Relaxed structures from a DFT study of interstitial Cu at the Al core of the 90° Shockley partial in AlAs (F-43m)

They can include metastable forms and reference structures, such as a clean host or a free molecule. Learned potentials proposed many of the starting structures, and made any amorphous part.

The defect in the dipole's cell (Al288As288Cu, charge +2, net moment 1 μB), relaxed in r2SCAN:
577
Lattice="19.6482 -19.728 0.0167 22.0094 19.728 -0.0284 0 0 16.0645" pbc="T T T"
Al 22.724 -16.018 0.018
As 15.682 -13.559 0.011
As 22.631 -13.559 0.01
Al 18.007 -12.734 0.011
Al 24.916 -12.694 0.006
As 10.991 -10.272 0.023
As 17.979 -10.269 0.005
Al 20.302 -9.45 0.004
As 27.23 -7.003 0.001
Al 8.601 -6.156 0.018
Al 29.538 -6.215 0.022
As 36.277 -3.794 -0.007
As 8.5 -3.697 0.02
As 29.604 -3.748 0.016
Al 3.806 -2.867 0.013
Al 1.09 0.418 0.018
Al 7.837 0.431 0.042
As 35.476 2.831 0.01
As 21.206 2.879 -0.009
As 14.474 3.093 0.008
Al 23.536 3.717 -0.009
Al 37.801 3.707 -0.013
Al 16.759 3.811 0.006
As 30.653 6.114 0.039
As 16.782 6.239 0.007
As 23.641 6.174 -0.002
Al 19.079 7.028 0
Al 25.971 6.987 0.005
Al 32.991 6.965 0.004
As 12.158 9.434 -0.006
As 26 9.449 0.001
As 19.079 9.472 0.007
Al 14.462 10.228 0.031
Al 21.379 10.293 -0.003
Al 28.326 10.268 0.013
As 21.327 12.75 -0.007
As 28.291 12.733 -0.004
Al 16.723 13.488 -0.002
Al 23.633 13.569 -0.01
As 23.509 16.027 -0.023
Al 18.884 16.831 -0.022
As 3.429 -0.419 0.081
Al 14.059 0.706 0.143
Al 30.637 3.632 0.099
As 14.431 12.67 0.075
Al 31.921 -3.019 0.23
As 32.476 -0.611 0.744
Al 11.508 0.595 1.471
As 34.777 -0.616 1.75
As 12.26 -3.608 1.865
As 28.847 -0.474 1.94
Al 24.376 0.429 1.93
As 16.979 -16.843 2.015
Al 19.291 -16.013 2.021
As 19.175 -13.556 2.017
As 26.065 -13.52 1.996
Al 14.48 -12.767 2.02
Al 21.484 -12.734 2.018
As 14.478 -10.284 2.013
As 21.452 -10.275 2.011
As 28.339 -10.272 2
Al 16.814 -9.453 2.015
Al 30.652 -9.515 2.012
Al 9.828 -9.415 2.035
Al 23.758 -9.446 2.012
As 30.643 -7.084 2.016
As 16.859 -6.98 2.013
As 23.789 -6.99 2.006
As 9.839 -6.921 2.023
Al 19.198 -6.164 2.009
Al 26.099 -6.186 2.005
Al 12.191 -6.098 1.954
As 5.025 -3.675 2.028
As 19.333 -3.699 2.009
As 26.195 -3.724 1.997
Al 35.149 -3.047 2.019
Al 21.675 -2.861 1.998
Al 28.501 -2.933 2.015
Al 14.688 -2.822 1.965
As 15.201 -0.395 2.009
As 22.023 -0.411 1.978
Al 17.514 0.43 1.994
Al 39.321 0.433 1.974
As 4.225 2.871 2.002
As 10.979 2.95 1.961
As 17.789 2.881 2.01
As 24.699 2.877 1.99
Al 34.199 3.584 2.021
Al 20.095 3.714 2.007
Al 27.066 3.681 2.002
Al 6.479 3.765 1.975
Al 13.256 3.823 1.985
As 27.144 6.149 2.009
As 34.151 6.08 2.003
As 13.301 6.248 2.012
As 20.189 6.171 2.009
Al 8.709 7.021 1.966
Al 15.616 7.004 2.015
Al 22.499 7.005 2.008
As 15.617 9.442 2.034
As 29.515 9.443 2.022
As 22.527 9.465 2.008
Al 17.915 10.262 2.016
Al 24.843 10.289 2.009
As 17.87 12.713 2.017
As 24.81 12.754 2.002
Al 20.16 13.551 2.003
Al 27.129 13.586 2.006
As 20.038 16.009 1.988
Al 22.324 16.851 1.986
As 21.993 19.306 1.995
Al 32.934 -6.304 2.125
Al 7.345 -2.806 2.06
Al 4.625 0.425 2.065
Al 29.489 6.957 2.051
As 7.01 -0.352 2.191
As 31.766 2.781 2.154
As 32.89 -3.869 2.267
Al 31.077 0.412 2.476
As 11.84 -0.429 3.693
Al 11.183 -2.809 3.924
As 38.114 -0.423 3.921
Al 27.701 0.416 3.896
Al 35.736 0.418 3.887
As 20.447 -16.85 4.027
Al 22.744 -16.021 4.033
As 15.68 -13.567 4.023
As 22.632 -13.567 4.025
Al 18.006 -12.74 4.023
Al 24.926 -12.737 4.021
As 10.993 -10.281 4.036
As 17.982 -10.277 4.019
As 24.886 -10.289 4.018
Al 20.304 -9.456 4.019
Al 27.187 -9.493 4.013
Al 13.319 -9.417 4.014
As 27.186 -7.055 4.015
As 20.345 -6.994 4.013
As 13.342 -6.924 3.993
Al 29.5 -6.338 4.024
Al 22.661 -6.164 4.013
Al 15.698 -6.128 4.013
Al 8.681 -6.027 4.033
As 29.49 -3.919 4.007
As 36.283 -3.771 4.049
As 15.8 -3.65 4.012
As 22.787 -3.704 4.005
As 8.707 -3.502 4.036
Al 3.792 -2.874 4.028
Al 18.19 -2.858 4.01
Al 25.107 -2.882 4.003
As 3.457 -0.42 4.04
As 18.554 -0.41 4.037
As 25.398 -0.425 3.973
Al 1.128 0.425 4.009
Al 14.108 0.435 4.015
Al 20.911 0.426 4.007
As 28.215 2.838 4.032
As 14.342 2.889 3.973
As 21.216 2.876 4.012
As 35.454 2.859 4.009
As 7.563 3.015 4.004
Al 16.646 3.709 4.002
Al 23.548 3.712 4.003
Al 37.797 3.7 3.988
Al 9.847 3.819 3.975
As 16.731 6.16 4.019
As 23.654 6.176 4.011
As 9.859 6.251 3.97
Al 12.156 7.036 4.011
Al 19.038 6.983 4.013
Al 25.984 7.001 4.015
Al 32.992 6.954 4.019
As 19.059 9.436 4.018
As 12.152 9.466 4.02
As 26.025 9.473 4.013
Al 14.468 10.217 4.048
Al 21.362 10.274 4.015
Al 28.355 10.314 4.022
As 21.318 12.732 4.01
As 28.359 12.803 4.008
Al 16.724 13.502 4.034
Al 23.623 13.559 4.007
As 23.499 16.018 3.995
Al 18.88 16.852 3.987
As 30.65 6.107 4.083
As 14.449 12.649 4.092
Al 30.624 3.625 4.15
Al 31.7 -3.044 4.269
Al 8.037 0.619 4.27
As 31.185 -0.625 4.802
Al 10.378 0.634 5.34
As 28.873 -0.621 5.777
As 34.804 -0.482 5.926
Al 39.298 0.422 5.938
As 10.98 2.95 5.939
As 16.961 -16.852 6.026
Al 19.281 -16.023 6.033
As 19.167 -13.564 6.034
As 26.066 -13.52 6.044
Al 14.515 -12.728 6.032
Al 21.48 -12.743 6.034
As 14.494 -10.257 6.019
As 21.445 -10.284 6.029
As 28.34 -10.271 6.025
Al 23.751 -9.459 6.024
Al 30.648 -9.495 6.047
Al 9.829 -9.415 6.043
Al 16.827 -9.441 6.023
As 16.867 -6.974 6.012
As 23.775 -7.006 6.023
As 9.841 -6.918 6.037
Al 19.204 -6.163 6.019
Al 26.086 -6.22 6.027
Al 12.189 -6.088 6.018
As 26.157 -3.767 6.021
As 5.011 -3.701 6.026
As 19.338 -3.701 6.01
As 12.25 -3.593 6.015
Al 28.465 -3.041 6.004
Al 21.679 -2.866 6.014
Al 35.124 -2.945 6.038
Al 7.322 -2.82 6.03
Al 14.662 -2.832 6.047
As 22.02 -0.416 6.013
Al 17.411 0.426 6.047
Al 24.348 0.44 5.997
As 4.224 2.877 6.033
As 17.747 2.87 6.017
As 24.682 2.886 6.018
Al 20.071 3.703 6.014
Al 27.036 3.704 6.018
Al 6.486 3.765 6.036
Al 13.255 3.761 5.962
As 13.295 6.199 6.002
As 20.176 6.161 6.021
As 27.135 6.167 6.029
As 34.199 6.159 6.026
Al 8.713 7.019 5.992
Al 15.602 6.985 6.026
Al 22.492 6.993 6.018
As 22.521 9.454 6.021
As 29.511 9.461 6.037
Al 17.914 10.243 6.028
Al 24.839 10.278 6.02
As 17.878 12.691 6.029
As 24.803 12.741 6.013
Al 20.161 13.554 6.016
Al 27.122 13.568 6.011
As 20.038 16.017 5.998
Al 22.326 16.857 6.001
As 22.003 19.315 5.977
As 30.641 -7.06 6.054
Al 32.943 -6.296 6.111
As 6.795 -0.409 6.128
As 15.014 -0.376 6.128
Al 4.501 0.42 6.081
Al 34.277 3.695 6.052
Al 29.477 6.981 6.066
As 15.612 9.426 6.053
As 32.907 -3.857 6.197
As 31.945 2.834 6.173
Al 32.592 0.455 6.488
As 10.35 -0.396 7.672
Al 10.859 -2.819 7.94
As 25.556 -0.42 7.945
Al 27.941 0.42 7.911
Al 35.959 0.398 7.886
Al 9.879 3.788 7.946
As 20.438 -16.852 8.044
Al 22.734 -16.019 8.05
As 15.682 -13.559 8.043
As 22.636 -13.56 8.043
Al 18.007 -12.733 8.042
Al 24.922 -12.697 8.038
As 17.978 -10.268 8.037
As 24.899 -10.251 8.036
Al 20.302 -9.45 8.036
Al 27.211 -9.462 8.037
Al 13.326 -9.44 8.031
As 13.368 -6.963 8.006
As 20.341 -6.987 8.032
As 27.231 -7.008 8.039
Al 15.718 -6.16 8.027
Al 22.661 -6.162 8.031
Al 8.616 -6.13 8.047
As 36.276 -3.796 8.025
As 8.53 -3.663 8.047
As 15.849 -3.696 8.02
As 22.792 -3.697 8.025
As 29.603 -3.749 8.05
Al 3.813 -2.867 8.044
Al 18.214 -2.877 8.024
Al 25.117 -2.866 8.021
As 18.57 -0.43 8.015
As 38.262 -0.435 7.975
Al 1.098 0.42 8.045
Al 20.899 0.427 8.008
As 35.475 2.831 8.042
As 7.638 2.889 8.021
As 21.199 2.876 8.023
As 28.246 2.859 8.003
As 14.361 3.032 8.017
Al 23.533 3.717 8.023
Al 37.801 3.707 8.018
Al 16.687 3.754 8.026
As 9.862 6.219 7.995
As 16.746 6.193 8.036
As 23.64 6.174 8.03
Al 12.164 6.999 8.012
Al 19.052 7.001 8.031
Al 25.971 6.99 8.037
Al 32.991 6.967 8.037
As 12.158 9.431 8.025
As 19.066 9.451 8.038
As 26.004 9.455 8.033
Al 21.369 10.282 8.029
Al 28.331 10.278 8.045
As 21.324 12.741 8.025
As 28.305 12.748 8.027
Al 16.721 13.485 8.03
Al 23.631 13.566 8.022
As 23.513 16.026 8.01
Al 18.883 16.83 8.01
As 10.99 -10.271 8.055
Al 29.537 -6.216 8.056
As 3.44 -0.419 8.102
Al 7.99 0.432 8.078
Al 30.638 3.633 8.131
As 30.654 6.115 8.071
Al 14.461 10.225 8.061
As 14.43 12.668 8.107
Al 14.09 0.635 8.176
Al 31.92 -3.019 8.263
As 32.474 -0.612 8.776
Al 11.535 0.622 9.535
As 34.776 -0.617 9.782
As 12.252 -3.605 9.896
As 16.979 -16.843 10.045
As 19.174 -13.555 10.048
As 26.07 -13.522 10.032
Al 21.484 -12.734 10.047
As 14.477 -10.283 10.046
As 21.452 -10.275 10.042
As 28.344 -10.293 10.042
Al 16.814 -9.453 10.047
Al 30.652 -9.52 10.045
Al 23.757 -9.447 10.044
As 30.642 -7.089 10.049
As 16.858 -6.98 10.047
As 23.789 -6.991 10.039
Al 19.197 -6.165 10.041
Al 26.098 -6.187 10.039
Al 12.189 -6.095 9.986
As 19.332 -3.7 10.041
As 26.195 -3.725 10.03
Al 14.682 -2.852 10.006
Al 21.675 -2.863 10.029
Al 28.501 -2.934 10.048
As 28.847 -0.475 9.972
As 22.025 -0.412 10.005
Al 17.512 0.426 10.031
Al 24.378 0.429 9.959
Al 39.317 0.433 10
As 4.234 2.872 10.038
As 17.762 2.876 10.034
As 24.699 2.877 10.02
As 10.986 2.958 9.962
Al 20.078 3.711 10.032
Al 27.066 3.682 10.032
Al 6.487 3.766 10.002
Al 13.255 3.825 10.039
As 34.151 6.081 10.035
As 13.301 6.246 10.04
As 20.18 6.167 10.038
As 27.144 6.15 10.04
Al 8.723 6.995 10.014
Al 15.615 6.999 10.048
Al 22.493 7.002 10.038
As 22.524 9.463 10.039
Al 17.913 10.257 10.048
Al 24.842 10.289 10.04
As 17.868 12.709 10.048
As 24.812 12.754 10.033
Al 20.158 13.548 10.034
Al 27.132 13.589 10.037
As 20.037 16.007 10.019
Al 22.323 16.849 10.015
As 21.987 19.303 10.014
Al 19.29 -16.012 10.05
Al 14.48 -12.766 10.052
Al 9.827 -9.412 10.067
As 9.837 -6.915 10.055
As 5.032 -3.672 10.06
Al 35.148 -3.048 10.05
Al 7.356 -2.806 10.088
As 15.187 -0.422 10.074
Al 4.637 0.427 10.078
Al 34.199 3.584 10.053
Al 29.489 6.959 10.082
As 15.615 9.437 10.064
As 29.515 9.445 10.054
Al 32.933 -6.306 10.156
As 7.034 -0.351 10.184
As 31.767 2.781 10.186
As 32.889 -3.871 10.299
Al 31.077 0.412 10.509
As 11.821 -0.431 11.758
Al 27.701 0.416 11.928
Al 35.736 0.417 11.919
As 24.885 -10.288 12.05
Al 20.302 -9.456 12.05
Al 27.189 -9.498 12.046
Al 13.318 -9.415 12.047
As 27.186 -7.059 12.048
As 20.344 -6.994 12.045
As 13.34 -6.921 12.026
Al 22.66 -6.163 12.044
As 29.49 -3.921 12.039
As 22.787 -3.703 12.037
Al 18.19 -2.859 12.044
Al 25.106 -2.88 12.034
Al 11.178 -2.819 11.964
As 3.441 -0.423 12.04
As 25.398 -0.424 12.004
As 38.115 -0.424 11.951
Al 1.117 0.424 12.026
Al 20.918 0.427 12.033
As 14.344 2.889 12.018
As 21.213 2.878 12.034
As 35.453 2.859 12.041
As 7.561 3.02 12.049
Al 9.869 3.739 12.01
Al 16.651 3.709 12.044
Al 23.546 3.713 12.029
Al 37.796 3.699 12.019
As 9.877 6.188 12.022
As 23.653 6.176 12.04
Al 12.161 7.026 12.048
Al 19.04 6.983 12.047
Al 25.983 7 12.045
As 26.024 9.473 12.044
Al 21.362 10.273 12.047
As 21.317 12.732 12.041
As 28.357 12.802 12.041
Al 23.622 13.557 12.038
As 23.496 16.016 12.025
Al 18.879 16.851 12.017
As 20.443 -16.851 12.056
Al 22.739 -16.019 12.062
As 15.679 -13.567 12.055
As 22.629 -13.565 12.056
Al 18.005 -12.74 12.054
Al 24.923 -12.736 12.051
As 10.993 -10.281 12.067
As 17.981 -10.277 12.051
Al 29.5 -6.339 12.056
Al 15.698 -6.131 12.05
Al 8.679 -6.029 12.069
As 36.283 -3.772 12.08
As 15.8 -3.655 12.054
As 8.702 -3.503 12.074
Al 3.788 -2.876 12.056
As 18.562 -0.411 12.066
Al 14.101 0.434 12.085
As 28.215 2.839 12.063
As 30.65 6.108 12.114
As 16.733 6.161 12.053
Al 32.992 6.955 12.051
As 19.059 9.436 12.05
As 12.15 9.456 12.051
Al 14.467 10.213 12.08
Al 28.355 10.313 12.054
As 14.447 12.646 12.123
Al 16.722 13.501 12.064
Al 30.624 3.626 12.182
Al 31.7 -3.044 12.301
Al 7.936 0.617 12.295
As 31.185 -0.626 12.835
Al 10.254 0.55 13.352
As 28.873 -0.621 13.809
As 16.868 -6.975 14.047
As 19.339 -3.701 14.042
Al 28.465 -3.041 14.036
Al 21.679 -2.864 14.046
As 34.806 -0.482 13.959
As 22.022 -0.414 14.043
Al 24.349 0.441 14.028
Al 39.3 0.421 13.968
As 11.047 2.928 14.031
As 24.681 2.887 14.046
Al 20.085 3.707 14.042
Al 27.035 3.704 14.048
Al 13.329 3.786 14.04
As 13.311 6.22 14.041
Al 8.716 7.002 14.024
Al 22.497 6.995 14.049
As 24.799 12.737 14.045
Al 20.162 13.558 14.047
Al 27.116 13.561 14.043
As 20.038 16.019 14.029
Al 22.326 16.858 14.031
As 22.006 19.317 14.006
As 16.958 -16.853 14.057
Al 19.277 -16.024 14.063
As 19.165 -13.565 14.065
As 26.061 -13.517 14.076
Al 14.515 -12.728 14.064
Al 21.477 -12.743 14.065
As 14.494 -10.257 14.051
As 21.443 -10.284 14.061
As 28.343 -10.283 14.053
Al 23.749 -9.458 14.055
Al 30.648 -9.499 14.078
Al 9.83 -9.417 14.074
Al 16.827 -9.442 14.057
As 30.641 -7.064 14.085
As 23.774 -7.004 14.055
As 9.84 -6.92 14.071
Al 32.943 -6.298 14.143
Al 19.205 -6.162 14.051
Al 26.084 -6.216 14.056
Al 12.19 -6.086 14.053
As 26.157 -3.764 14.051
As 4.998 -3.709 14.058
As 12.252 -3.586 14.056
Al 35.125 -2.945 14.07
Al 7.306 -2.83 14.066
Al 14.67 -2.809 14.087
As 6.707 -0.426 14.138
Al 4.437 0.417 14.096
Al 17.428 0.434 14.077
As 4.211 2.878 14.063
As 17.767 2.88 14.051
Al 34.277 3.695 14.084
Al 6.472 3.771 14.078
As 20.184 6.166 14.052
As 27.134 6.167 14.06
As 34.199 6.159 14.058
Al 15.619 7 14.064
Al 29.477 6.979 14.097
As 15.618 9.438 14.085
As 22.523 9.455 14.053
As 29.511 9.459 14.069
Al 17.919 10.251 14.06
Al 24.84 10.276 14.052
As 17.88 12.697 14.06
As 32.907 -3.859 14.229
As 15.053 -0.358 14.172
As 31.945 2.833 14.205
Al 32.594 0.454 14.52
Cu 11.891 0.934 15.196
As 10.091 -0.522 15.764
Al 27.939 0.42 15.943
Al 35.963 0.398 15.92
As 13.37 -6.964 16.039
Al 10.834 -2.881 15.986
As 18.581 -0.426 16.047
As 25.553 -0.418 15.978
As 38.268 -0.433 16.009
Al 20.905 0.429 16.041
As 7.631 2.895 16.05
As 28.244 2.859 16.035
Al 9.884 3.782 16.027
As 9.863 6.215 16.028
As 20.43 -16.853 16.076
As 24.897 -10.248 16.066
Al 27.208 -9.456 16.059
Al 13.326 -9.441 16.063
As 20.341 -6.986 16.064
Al 15.718 -6.156 16.059
Al 22.661 -6.16 16.063
As 15.853 -3.692 16.052
As 22.792 -3.695 16.057
Al 18.217 -2.871 16.055
Al 25.116 -2.865 16.052
Al 12.167 7.002 16.052
